DFT results

Compound & Space group & System & Theory & Remark & Result \\
\hline
Al2 Cu1 Ni1 & P4/mmm & +1.5% biaxial strain in the (001) plane & PET-OMAD-S (machine-learned potential) & without LO-TO splitting & highest phonon wavenumber at q = 0 (without LO–TO splitting) 364 cm-1 \\
AlCNi3 & Pm-3m & - & MACE-MPA-0 (machine-learned potential) & - & atomic volume 10.7 Å3/atom \\